DFT results

compound  case  theory  remark  result
gaseous Ir(iPr-amd)⁺  doublet, cation of: (N,N'-diisopropylacetamidinato)iridium  ωB97X-D3(BJ)  -  distance between the central Ir atom and a coordinating N atom 1.918 Å; ∠N–Ir–N 66 deg
gaseous Ir(NH3)⁺  triplet, cation of: ammineiridium  ωB97X-D3(BJ)  -  distance between Ir and N 2.054 Å
transition state of the gas-phase silylation Ir(Me-amd)(CO)2 + SiH4 → Ir(SiH3)(CO)2 + HMe-amd  singlet path, step 2 of 2; HMe-amd: N,N'-dimethylacetamidine, Me-amd: N,N'-dimethylacetamidinate  ωB97X-D3(BJ)  -  Ir–N separation for the bond that undergoes scission in the reaction 2.05 Å; MBO(Ir–N) for the bond broken during the reaction 0.58; H–Si separation for the bond that undergoes scission in the reaction 2.03 Å; MBO(H–Si) for the bond broken during the reaction 0.21; Ir–Si separation for the bond created by the reaction 2.35 Å; Ir-Si MBO (bond formed on reaction) 0.93
gaseous Ir(NH2)3  name: triamidoiridium  ωB97X-D3(BJ)  -  distance between the central Ir atom and a coordinating N atom 1.849 Å; ∠N–Ir–N 120 deg
gaseous Ir(iPr-amd)(CO)2  name: dicarbonyl(N,N'-diisopropylacetamidinato)iridium  ωB97X-D3(BJ)  -  distance between the central Ir atom and a coordinating N atom 2.088 Å; distance between the central Ir atom and a coordinating C atom 1.854 Å; ∠C–Ir–C 90 deg; smallest ∠(C–Ir–N) 103 deg; largest C–Ir–N bond angle 166 deg; ∠N–Ir–N 63 deg
protonolysis reaction IrCl(CO)3(g) + N2H4(g) → Ir(NH2NH)(CO)3(g) + HCl(g)  -  ωB97X-D3(BJ)  -  newly formed Ir–N bond distance in product 1 1.97 Å; MBO(Ir–N) for the new bond in the first product 0.82; Hirshfeld charge of Ir in the first product 0.01 e; length of the new hydrogen–chlorine bond in the second reaction product 1.28 Å; H–Cl Mayer bond order in the second product (new bond) 0.99
protonolysis reaction IrH(CO)4(g) + N2H4(g) → Ir(NH2NH)(CO)4(g) + H2(g)  -  ωB97X-D3(BJ)  a species has a lower, rearranged form  newly formed Ir–N bond distance in product 1 2.08 Å; MBO(Ir–N) for the new bond in the first product 0.75; Hirshfeld charge of Ir in the first product 0.07 e